Calculated properties

The reaction [C4H9O3P]H* + Ru(EtCp)(dmpd) → [C4H9O3P]Ru(EtCp)* + Hdmpd (Ru(EtCp)(dmpd) = (2,4-dimethylpentadienyl)(ethylcyclopentadienyl)ruthenium) at a full inhibitor layer of butylphosphonic acid (bound by BuPO3H2 + OH* → PC4H10O3* + H2O; 3.4 per nm²) on amorphous SiO2 film surface with an areal OH density of 4.1/nm² (1.45 nm² cell, gas at 10 Pa) was studied in transition-state theory on rev-vdW-DF2//r²SCAN+rVV10 (remark: not checked against measurements; one patch of a glass that a learned potential made; the separated products may be too high; the slab has a lower form; with estimated vibrations), where its Arrhenius activation energy of desorption of the gaseous product (250 °C) equals 1.49 eV and its log10 of the rate constant of desorption of the gaseous product in s⁻¹ (250 °C) equals -0.2. The reaction N-H* + ZrCl4 → N-ZrCl3* + HCl on a-Si3N4 slab terminated by NH2 (4.3 nm⁻²) and NH (4.3 nm⁻²) (1.16 nm² cell, gas at 10 Pa) was studied in transition-state theory on rev-vdW-DF2//r²SCAN+rVV10 (remark: not checked against measurements; its edge-sharing tetrahedra may be unusually reactive; one patch of a glass that a learned potential made; the slab has a lower form; with estimated vibrations), where its Arrhenius activation energy of desorption of the gaseous product (250 °C) equals 0.36 eV and its log10 of the rate constant of desorption of the gaseous product in s⁻¹ (250 °C) equals 11.9. Within transition-state theory on HSE06-D3(BJ)//r²SCAN+rVV10, the reaction O-H* + InMe3 → O-InMe2* + CH4 (InMe3 = trimethylindium) on amorphous Al2O3 film surface with an areal OH density of 7.2/nm² (1.11 nm² cell, gas at 10 Pa) (remark: not checked against measurements; one patch of a glass that a learned potential made; the slab has a lower form; with estimated vibrations) is found to have a Arrhenius activation energy of desorption of the gaseous product (250 °C) of 0.23 eV and a log10 of the rate constant of desorption of the gaseous product in s⁻¹ (250 °C) of 12.5. Within transition-state theory on optB88-vdW//r²SCAN+rVV10, the reaction NH2* + BuSH → SBu* + NH3 (BuSH = butanethiol) on aminated m-HfO2(001) with 3.8 bridging NH2/nm² and 3.8 bridging OH/nm² (1.06 nm² cell, gas at 10 Pa) (remark: not checked against measurements; the slab has a lower form) is found to have a Arrhenius activation energy of desorption of the gaseous product (250 °C) of 0.39 eV and a log10 of the rate constant of desorption of the gaseous product in s⁻¹ (250 °C) of 12.5.